Computed values

[strained cells' levels (r²SCAN, without spin-orbit coupling)] Cd₅OS₄ (space group I4̄), temperature: 600, bands: hse06, carriers: electrons, doping: 19: electrons' deformation potential = 3.3 eV
[strained cells' levels (r²SCAN, without spin-orbit coupling)] rhombohedral Al4C3 (space group R-3m): electrons' deformation potential = 4.2 eV
[strained cells' levels (r²SCAN, without spin-orbit coupling)] Ba₂ZnSb₂ (space group Ibam): electrons' deformation potential = 2.0 eV
[strained cells' levels (r²SCAN, without spin-orbit coupling)] LiCuIn₂Se₄ (space group I4̄): electrons' deformation potential = 3.5 eV
[strained cells' levels (r²SCAN, without spin-orbit coupling)] Mg₂GaSbO₆ (space group R3): electrons' deformation potential = 7.2 eV
[strained cells' levels (r²SCAN, without spin-orbit coupling)] trilithium phosphide (Li₃P) (space group P6₃/mmc): electrons' deformation potential = 3.6 eV
[strained cells' levels (r²SCAN, without spin-orbit coupling)] RbLaSe4 (space group P4/nbm): electrons' deformation potential = 1.1 eV
[strained cells' levels (r²SCAN, without spin-orbit coupling)] zinc aluminate spinel (space group Fd3̄m): electrons' deformation potential = 8.2 eV
[strained cells' levels (r²SCAN, without spin-orbit coupling)] La₃GaTe₆ (space group Cmc2₁): electrons' deformation potential = 1.4 eV
[strained cells' levels (r²SCAN, without spin-orbit coupling)] AgAlSeS (space group Cc): electrons' deformation potential = 5.1 eV
[strained cells' levels (r²SCAN, without spin-orbit coupling)] Cu₂MgSnTe₄ (space group I4̄2m): electrons' deformation potential = 3.4 eV
[strained cells' levels (r²SCAN, without spin-orbit coupling)] Cd₂PI (space group I4̄2d): electrons' deformation potential = 3.8 eV
[strained cells' levels (r²SCAN, without spin-orbit coupling)] La₃CuGeSe₇ (space group P6₃): electrons' deformation potential = 1.3 eV
[strained cells' levels (r²SCAN, without spin-orbit coupling)] Rb₃SeS₂ (space group P6̄2m): electrons' deformation potential = 1.2 eV
[strained cells' levels (r²SCAN, without spin-orbit coupling)] CuAu-type copper indium disulfide: electrons' deformation potential = 4.9 eV
[strained cells' levels (r²SCAN, without spin-orbit coupling)] half-Heusler LiGaSi: electrons' deformation potential = 3.5 eV
[strained cells' levels (r²SCAN, without spin-orbit coupling)] magnesium thioindate (MgIn₂S₄) (space group Fd3̄m): electrons' deformation potential = 2.3 eV
[strained cells' levels (r²SCAN, without spin-orbit coupling)] TlGaO₂ (space group Ima2): electrons' deformation potential = 1.1 eV
[strained cells' levels (r²SCAN, without spin-orbit coupling)] zinc orthosilicate-III (space group Pnma): electrons' deformation potential = 3.8 eV
[strained cells' levels (r²SCAN, without spin-orbit coupling)] AgScSe2 (space group P-3m1): electrons' deformation potential = 1.2 eV
[strained cells' levels (r²SCAN, without spin-orbit coupling)] chalcopyrite ZnGeAs2 (space group I-42d), temperature: 600, bands: hse06, carriers: electrons, doping: 19: electrons' deformation potential = 7.9 eV
[strained cells' levels (r²SCAN, without spin-orbit coupling)] AgZnInTe₃ (space group C222), temperature: 900, bands: hse06, carriers: electrons, doping: 19: electrons' deformation potential = 5.2 eV
[strained cells' levels (r²SCAN, without spin-orbit coupling)] BaSrZnP2 (space group Cmc21): electrons' deformation potential = 2.5 eV
[strained cells' levels (r²SCAN, without spin-orbit coupling)] Y₆WO₁₂ (space group R3̄): electrons' deformation potential = 1.6 eV
[strained cells' levels (r²SCAN, without spin-orbit coupling)] HgZn₃Se₄ (space group Pmn2₁): electrons' deformation potential = 5.8 eV
[strained cells' levels (r²SCAN, without spin-orbit coupling)] Zn2GeS4 (space group I-42m): electrons' deformation potential = 4.4 eV
[strained cells' levels (r²SCAN, without spin-orbit coupling)] CsBe₄P₃ (space group P4/mmm): electrons' deformation potential = 3.5 eV
[strained cells' levels (r²SCAN, without spin-orbit coupling)] Li₂CuSb (space group F4̄3m): electrons' deformation potential = 4.0 eV
[strained cells' levels (r²SCAN, without spin-orbit coupling)] Sr₅P₈ (space group C2/m): electrons' deformation potential = 2.6 eV
[strained cells' levels (r²SCAN, without spin-orbit coupling)] ε-Ag2V4O11 (space group C2/m): electrons' deformation potential = 2.2 eV
[strained cells' levels (r²SCAN, without spin-orbit coupling)] MgCdZn2O4 (space group I-42m): electrons' deformation potential = 2.3 eV
[strained cells' levels (r²SCAN, without spin-orbit coupling)] kesterite Ag₂ZnSiS₄: electrons' deformation potential = 6.1 eV